Simulation summary

Formula, Space group, Case, Theory, Remark, Result
"HfSSe/HfS2 heterobilayer (top/bottom) in AbC/CaB stacking, upper layer S-Hf-Se bottom to top", -, "bottom-up stacking notation, uppercase anions, strained into a commensurate 1×1 cell", rev-vdW-DF2, not checked against measurements; sensitive to the choice of valence shells, bilayer energy minus that of the AbC AbC stacking sequence 74.51 meV per unit cell; interlayer distance between facing atomic planes 3.489 angstrom
"vacancy-compensated Lu-doped HfO2 (monoclinic, P21/c) with 6.25% Lu on cation sites and 1.56% vacancies on O sites", -, "polar-phase (111) in-plane lattice, ε∥ = -2%, this phase in its lowest-energy epitaxial orientation, single quasirandom Hf30Lu2O63 supercell", r2SCAN+rVV10, the monoclinic phase is strongly distorted, effective coordination number of Lu 6.1; average bond length of Lu 2.193 angstrom; effective coordination number of Hf 6.3; average bond length of Hf 2.109 angstrom; effective coordination number of O 3.3; average bond length of O 2.117 angstrom
MoO2Br2 adsorbed on Mo(321) precovered with 6.3 Br per nm², -, 1.11 nm² cell, rev-vdW-DF2, "the layer rearranges into a higher form than its reference, and a lower one may exist", net atoms-in-molecules (AIM) charge of the adsorbate -1.90 e; change in work function due to adsorption 0.30 eV; largest harmonic frequency of the adsorbed species 551 cm⁻¹
beta-Ga2O3, C2/m, "F on the O site neighboring a Ga vacancy, CN(Ga site) = 4 O at 1.84 Å on average, CN(O site) = 3 Ga at 1.91 Å on average, total moment 1 μ_B in the -1 charge state and 0 μ_B in the -2 charge state, using the metastable structure of the -1 charge state", DD-r2SCAN, "such barriers missed their lab check, and real ones can be far lower", "classical electron trapping barrier from configuration-coordinate potential energy curves, defect charge -1 before capture 0.52 eV; Marcus electron-capture barrier, q = -1 0.57 eV"
missing N atom near the interface of an Al2SiO5 film on GaN(0001), -, "6.2 Å into the GaN from interface 2, the N face, (000-1), of GaN against Al2SiO5, at a site bonded to 4 Ga, Fermi level at the VBM of GaN, against N2 molecules", r2SCAN, one site in one model; not checked against measurements, E_f (q = +3) 2.12 eV; E_f (q = +2) 2.03 eV; E_f (q = +1) 1.87 eV; E_f (q = 0) 4.19 eV; E_f (q = -1) 6.68 eV
Os, P6_3/mmc, "Ga diffusion by exchange with a vacancy, occupying the Os lattice site, associated with a missing Os atom", r2SCAN, -, "QB(Ga, TS) from Bader charge analysis 0.59 e; Ga magnetic moment at the saddle point 0 μ_B; transition-state relaxation volume -1.2 Å^3; closest Ga-Os contact in the saddle-point configuration 2.45 angstrom"
"AlN(10-10), with one F on each top Al and one H on each top N", -, "etch step *AlF + *N + HF(g) + H2O(g) → *AlF-F + *N-H + H2O(g), where F is shared with Al (HF splitting its H-F bond over AlF and N, with H2O as the proton's relay), 0.93 nm² cell", rev-vdW-DF2//r2SCAN+rVV10, not checked against measurements; a better way to the gas may need less, desorption energy E_des of the volatile product 0.60 eV
Ta, Im-3m, "Br interstitial, HBr/H2 atmosphere at 1 bar per gas, in the absence of compound formation", r2SCAN, not checked against measurements, log10 of the equilibrium concentration of dissolved Br in atoms per host atom at 100 °C -63.4; log10 of the equilibrium concentration of dissolved Br in atoms per host atom at 400 °C -37.4; log10 of the equilibrium concentration of dissolved Br in atoms per host atom at 800 °C -25.3
Al7BN8, Cm, "Pt interstitial, alloy with an ordered atomic arrangement", r2SCAN with HSE06 band edges, a further charge may be stable; a lower state may be missing, highest thermodynamically stable charge state 4 e; q_min (lowest stable charge state) -2 e
"thermal ALD of Ru on Ru(0001) from Ru(C6H6)(tmm), then (CH3)3CNH2", -, "doses: 10 Pa for 2 s then 100 Pa for 10 s, with 5 s purges, tmm: trimethylenemethane", a mean-field microkinetic model on RPBE//rev-vdW-DF2 (worse than guessing on published processes), "this model missed its lab check; the model has no sink for the precursor's carbon, so any that stays limits growth; no growth of Ru, with solid C favoured; that may be false, as this functional puts deposition too far uphill", net Ru atom uptake per ALD cycle at 200 °C 0.00 atoms/nm²
"the aqueous cleavage of the Si-C bond of Si(OH)3-C6H5 (a cluster model of a low-k film, as made or after a plasma) by water", -, "3 further explicit waters, in pure water, direct path with no adduct", LC-ωPBE-D3(BJ)/SMD//B3LYP-D4, this method missed its lab check; the change with temperature is unreliable, base-10 logarithm of the per-bond Eyring rate (s⁻¹) in neat water at 80 °C -13.3; base-10 logarithm of the per-bond Eyring rate (s⁻¹) in neat water at 160 °C -10.2
amorphous oxide of Ga and Zn in the atomic ratio 1:5, -, "O atom (bonded to 4 Zn; 3.77 Å from the defect) at an O vacancy (charge 0; the missing O was bonded to 2 Ga and 1 Zn; nearest metals Ga at 1.6 Å, Ga at 1.8 Å, Zn at 2.5 Å, Zn at 3.0 Å and Zn at 3.4 Å)", LAK on r2SCAN geometries, "such values missed their lab check; a learned potential made the glass; the sign means little, as η is near 1", C_Q (e²qQ/h) of ¹⁷O -2.66 MHz
N_O near the a-HfO2/a-InGaZn4O7 interface, -, "6.5 Å from interface 2 in a-InGaZn4O7, coordinated by 1 Ga, 1 In and 2 Zn", HSE06, one site in one model; a metastable level; the glass itself may hold the carrier; includes a wider rearrangement of the stack; not converged with the cell's size; an unsure charge correction; this method missed its lab check, +4/+3 CTL referenced to the VBM of amorphous InGaZn4O7 1.82 eV; E_CBM(a-InGaZn4O7) − ε(+4/+3) 0.66 eV; +4/+3 CTL referenced to the VBM of amorphous HfO2 1.85 eV; E_CBM(a-HfO2) − ε(+4/+3) 3.70 eV; +3/+2 CTL referenced to the VBM of amorphous InGaZn4O7 1.82 eV; E_CBM(a-InGaZn4O7) − ε(+3/+2) 0.65 eV
hexagonal GaN, -, "Ge on the Ga site neighboring a N vacancy, charge +1, spin 1/2, about C3v symmetry, nucleus: Ge with 3 N at 1.92 Å, part of the defect and with the most spin", r2SCAN on HSE06 geometries, -, nuclear quadrupole coupling constant CQ of ⁷³Ge 21.9 MHz; spin density integrated over the atom's Voronoi cell 0.298 electrons
the gas-phase dissociative electron attachment e⁻ + Zr(OMe)4(OMe2) → Zr(OMe)3(OMe2) + OCH3⁻, -, -, PBE0-D3(BJ)//ωB97X-D3(BJ), not checked against measurements, 0 K thermochemical limit for the reaction 3.24 eV
MgO, Fm-3m, "Zr on Mg's site, charge +1, 1 unpaired electron", HSE06, -, Zr–O distance to the 2 nearest O neighbors 2.10 angstrom; longitudinal force constant ΦL(Zr–O) for the 2 O atoms nearest to Zr 6.7 eV/Å²; d(Zr–O) for the 3rd–6th nearest O atoms 2.18 angstrom; spring constant for stretching between zirconium and the 3rd to 6th closest oxygen atoms 7.1 eV/Å²
sphalerite (ZnS), -, "As on the Zn site, under the most favourable growth conditions for the dopant, Δμ_As = 0 eV and Δμ_Zn = -1.63 eV relative to the elemental phases", r2SCAN with HSE06 band edges, not checked against measurements, charge-state +2 formation energy (EF at the VB maximum) -0.03 eV; charge-state +1 formation energy (EF at the VB maximum) 0.29 eV; charge-state 0 formation energy (EF at the VB maximum) 2.25 eV; charge-state -1 formation energy (EF at the VB maximum) 4.97 eV; charge-state -2 formation energy (EF at the VB maximum) 8.36 eV; E_form (EF at midgap) 1.98 eV
the reaction CHCCCHCCHO* + O* → CHCCCHCCO* + OH* on Ir(100), -, -, optB88-vdW//rev-vdW-DF2, not checked against measurements, "reaction energy E_rxn, non-interacting separate adsorbates -0.10 eV"
c-Si, -, "substitutional Bi neighboring substitutional S, charge 0, spin 1/2, about Cs symmetry, nucleus: Si with 1 S at 2.33 Å and 3 Si at 2.33 to 2.35 Å, with the most spin, mean of 2 alike", r2SCAN on HSE06 geometries, probably depends on the cell's size, spin density integrated over the atom's Voronoi cell 0.105 electrons
single gas-phase pair of neutral Lu and Hg atoms, -, "zero of energy at infinitely separated atoms, lowest electronic state obtained", scalar-relativistic PBE0, not checked against measurements, interatomic potential at 1 Å 307.1 eV; interatomic potential at 1.1 Å 193.4 eV; interatomic potential at 1.2 Å 124.6 eV; interatomic potential at 1.3 Å 81.68 eV; interatomic potential at 1.4 Å 54.31 eV; interatomic potential at 1.5 Å 36.55 eV
Mg in place of one Si atom 3.8 Å below the Co/Si-terminated CoSi2(110) surface, -, -, BEEF-vdW on rescaled rev-vdW-DF2 geometries, the same calculation in rev-vdW-DF2 missed its lab check on pure metals, "ΔE_sub (Mg from Mg(s), Si to Si(s)) 1.16 eV"
"OH/H-terminated Si0.5Ge0.5(100) (OH on dimer Si, H on dimer Ge, on alternate sides of the row)", -, "etch step (*GeH)(*Si)2Si(OH) + HF(g) → (*GeH)(*Si)SiF(OH) + *SiH (HF breaking the Si-Si back bond), initial Si coordination: O at 1.66, Si at 2.35, Si at 2.37, Ge at 2.47 Å, lateral cell area 1.22 nm²", transition-state theory on RPBE//r2SCAN+rVV10, r2SCAN+rVV10 missed its lab check on barriers; one random arrangement of the alloy, "log10 of the rate of passing over the activation barrier in s⁻¹ per available site, gas reactant at 1 Torr, 25 °C -19.4; log10 of the rate of passing over the activation barrier in s⁻¹ per available site, gas reactant at 1 Torr, 250 °C -9.9; log10 of the rate of passing over the activation barrier in s⁻¹ per available site, gas reactant at 1 Torr, 600 °C -4.7; log10(k/s⁻¹) from the adsorbed state at 25 °C -13.8; log10(k/s⁻¹) from the adsorbed state at 250 °C -2.4"
ZB InP, -, "Nb on the In site, most favourable atomic arrangement for each defect charge", DD-r2SCAN, -, (2+/+) level relative to the valence band maximum 0.28 eV; pressure coefficient of the (+2/+1) transition level relative to the valence band maximum -20 meV/GPa; pressure coefficient of EC − ε(+2/+1) 107 meV/GPa
amorphous In2O3, -, "O atom (bonded to 3 In; 3.37 Å from the defect) at interstitial H (charge -1; as a hydroxyl; nearest metals In at 2.6 Å, In at 2.7 Å, In at 2.7 Å, In at 2.7 Å and In at 2.9 Å)", HSE06 on r2SCAN geometries, "such values missed their lab check; a learned potential made the glass; it may ionize in a larger cell; metals trap two of the electrons, and in HSE06 such forms are almost never as stable as charge +1", C_Q (e²qQ/h) of ¹⁷O 5.82 MHz